{"compound": "C11b MoSi2 (114)[1-10] symmetric tilt grain boundary containing interstitial H", "system": "area per solute atom of 0.81 nm²", "method": "RPBE", "remark": "not checked against measurements", "segregation energy from an interstitial site in bulk MoSi2 (negative if bound) (most stable site) [eV]": -0.85}
{"compound": "fluorine interstitial at the coincident-site interface joining the tetragonal polymorph of MoSi2(110) to the N-terminated TiN(111) face", "system": "most stable interstitial site, one solute atom per 0.71 nm², matched at 4:9 surface cells, rotated by 0.1°, TiN strained by 0.9% and 0.6%", "method": "r2SCAN", "remark": "not checked against measurements; an idealized interface, with no sites tried inside the TiN", "segregation energy from an interstitial site in bulk MoSi2 (negative if bound) [eV]": -5.35}
{"compound": "interstitial O at the coincidence interface of tetragonal MoSi2(110) with Ti(0001)", "system": "Γ = 1/0.71 atoms/nm², 4:9 interface supercell, twisted by 0.1°, Ti lattice strained 2.8% and 2.5%", "method": "RPBE", "remark": "not checked against measurements; an idealized interface, with no sites tried inside the Ti", "segregation energy from an interstitial site in bulk MoSi2 (negative if bound) (most stable site) [eV]": -5.48}
{"compound": "interstitial H at the coincidence interface of tetragonal MoSi2(110) with bcc Ta(110)", "system": "most strongly binding interstitial site, one solute atom every 1.06 nm², supercell of 3:7 surface cells, 24.7° in-plane rotation, 1.4% and -3.1% strain on the Ta side", "method": "r2SCAN", "remark": "not checked against measurements; an idealized interface, with no sites tried inside the Ta", "segregation energy from an interstitial site in bulk MoSi2 (negative if bound) [eV]": -1.68}
{"compound": "interstitial H at the metastable form of the coincidence interface of tetragonal MoSi2(110) with O-terminated α-quartz SiO2(0001)", "system": "solute coverage 1 atom per 1.59 nm², 9:7 coincidence cell, 19° rotation, SiO2 strained 4.4% and 4%", "method": "RPBE", "remark": "not checked against measurements; an idealized interface, with no sites tried inside the SiO2; the partner has distorted; the clean interface may be only metastable", "segregation energy from an interstitial site in bulk MoSi2 (negative if bound) (most stable site) [eV]": -1.71}
{"compound": "interstitial O at the coincidence interface of tetragonal MoSi2(110) with Ta-terminated WC-type TaN(0001)", "system": "one solute atom per 0.71 nm², matched at 4:9 surface cells, rotated by 0.1°, TaN strained by 2.8% and 2.5%", "method": "r2SCAN", "remark": "not checked against measurements; an idealized interface, with no sites tried inside the TaN", "segregation energy from an interstitial site in bulk MoSi2 (negative if bound) (most stable site) [eV]": -4.41}
{"compound": "interstitial O at the coincidence interface of tetragonal MoSi2(110) with N-terminated wurtzite AlN(000-1)", "system": "solute coverage 1 atom per 0.71 nm², 4:9 coincidence cell, 0.1° rotation, AlN strained -2.8% and -3.1%", "method": "r2SCAN", "remark": "not checked against measurements; an idealized interface, with no sites tried inside the AlN", "segregation energy from an interstitial site in bulk MoSi2 (negative if bound) (most stable site) [eV]": -4.64}
{"compound": "B_i at the t-MoSi2(110)/3C-SiC(111) CSL interface (Si-terminated SiC)", "system": "most stable interstitial site, one solute atom per 0.71 nm², matched at 4:9 surface cells, rotated by 0.1°, SiC strained by -2% and -2.3%", "method": "r2SCAN", "remark": "not checked against measurements; an idealized interface, with no sites tried inside the SiC", "segregation energy from an interstitial site in bulk MoSi2 (negative if bound) [eV]": -1.87}